Simulation summary

Q: What does transition-state theory on optB88-vdW//r2SCAN+rVV10 give for benzenethiol adsorbed on clean Mo(110) (lateral cell area: 1.12 nm²) (remark: not checked against measurements)?
A: The Arrhenius E$_{des}$ for intact molecular desorption at 250 °C is 3.17 eV, the common logarithm of k$_{des}$ in s⁻¹ for the molecularly adsorbed species leaving intact at 150 °C is -17.9, the common logarithm of k$_{des}$ in s⁻¹ for the molecularly adsorbed species leaving intact at 250 °C is -10.7, the common logarithm of k$_{des}$ in s⁻¹ for the molecularly adsorbed species leaving intact at 350 °C is -5.8 and the common logarithm of k$_{des}$ in s⁻¹ for the molecularly adsorbed species leaving intact at 450 °C is -2.3.

Q: What does transition-state theory on optB88-vdW//r2SCAN+rVV10 give for ethanol adsorbed on TiN(111) with θ(O) = 1 at the next N sites and θ(H) = 1/3 on top of the O (lateral cell area: 0.93 nm²) (remark: not checked against measurements)?
A: The Arrhenius E$_{des}$ for intact molecular desorption at 250 °C is 0.74 eV, the common logarithm of k$_{des}$ in s⁻¹ for the molecularly adsorbed species leaving intact at 150 °C is 7.9, the common logarithm of k$_{des}$ in s⁻¹ for the molecularly adsorbed species leaving intact at 250 °C is 9.6, the common logarithm of k$_{des}$ in s⁻¹ for the molecularly adsorbed species leaving intact at 350 °C is 10.7 and the common logarithm of k$_{des}$ in s⁻¹ for the molecularly adsorbed species leaving intact at 450 °C is 11.5.

Task: estimate the transition-state theory on r2SCAN+rVV10 result for tetrakis(dimethylamido)hafnium adsorbed on a full inhibitor layer of methanethiol (bound by MeSH → CH3S* + ½ H2; 8.1 per nm²), less one molecule per cell, on clean W(110) (lateral cell area: 1.48 nm²) (remark: not checked against measurements; the reference layer relaxed to a lower form; with estimated vibrations).
Answer: Arrhenius E$_{des}$ for intact molecular desorption at 250 °C 0.71 eV, log10 of the prefactor of molecular desorption in s⁻¹ at 250 °C 19.1, common logarithm of k$_{des}$ in s⁻¹ for the molecularly adsorbed species leaving intact at 150 °C 10.6 and common logarithm of k$_{des}$ in s⁻¹ for the molecularly adsorbed species leaving intact at 250 °C 12.2

Q: What does transition-state theory on ωB97M-V//r2SCAN+rVV10 give for tetrakis(dimethylamido)hafnium adsorbed on amorphous Si3N4 with 4.3 NH2 and 4.3 NH per nm² (1.16 nm² cell) (remark: not checked against measurements; one patch of a glass that a learned potential made; the adsorbed molecule has a nearly broken bond; the slab has a lower form)?
A: The Arrhenius E$_{des}$ for intact molecular desorption at 250 °C is 1.31 eV, the common logarithm of k$_{des}$ in s⁻¹ for the molecularly adsorbed species leaving intact at 150 °C is 7.9, the common logarithm of k$_{des}$ in s⁻¹ for the molecularly adsorbed species leaving intact at 250 °C is 10.9 and the common logarithm of k$_{des}$ in s⁻¹ for the molecularly adsorbed species leaving intact at 350 °C is 13.0.